Q: What does r2SCAN on r2SCAN+rVV10 geometries give for an M-phase (P21/c) HfO₂ (1̄11) film with 6 layers of metal ions and vacuum on both sides (bare, doped with 1 Al for Hf and 1 interstitial H per 44 Å² cell, dopants in the outermost cation layer) (remark: the same calculation in r2SCAN+rVV10 missed its lab check)?
A: The dopant site energy relative to the mid-film position (negative = more stable) is -1.318 eV per Al.

Task: estimate the r2SCAN on r2SCAN+rVV10 geometries result for an unsupported 6-cation-layer ZrO₂ (101) slab cleaved from the tetragonal P42/nmc phase (indexing cell: 3.6 × 3.6 × 5.2 Å, surfaces: bare, defects per 45 Å² cell: 2 Al_Zr and 1 V_O, dopant position: outermost cation layer) (remark: the same calculation in r2SCAN+rVV10 missed its lab check; the doped film is only metastable with the dopants in the middle).
Answer: dopant site energy relative to the mid-film position (negative = more stable) -0.663 eV per Al